Calculated properties

Q: What does HSE06 on r²SCAN geometries give for an O atom (of a hydroxyl; neighbours Ga at 1.92 Å (which has 5 O), Zn at 2.09 Å (4 O), Zn at 2.13 Å (4 O); H at 0.979 Å; 0.98 Å from the defect) at interstitial H (charge +1; as a hydroxyl; nearest metals Zn at 2.4 Å, Zn at 2.4 Å, Zn at 2.4 Å, Ga at 2.4 Å and In at 2.7 Å) in a-InGaZnO4 at a low density of 5.53 g/cm³ (remark: such values missed their lab check; a learned potential made the glass)?
A: The ¹⁷O quadrupolar coupling constant C_Q is -6.22 MHz and the quadrupolar asymmetry is 0.60.

Task: estimate the ωB97X-D3(BJ) result for the gas-phase reaction MoOF4 + SiF(OH)(OSiH3)2 → Mo(OSiF(OSiH3)2)(OH)F4 (second reactant: a molecular model of a silanol beside a fluoride; surface modeled: silica).
Answer: Δ_rS(298 K, 1 bar) -204.5 J/(mol K) and zero-point energy correction to the reaction enthalpy 7.4 kJ/mol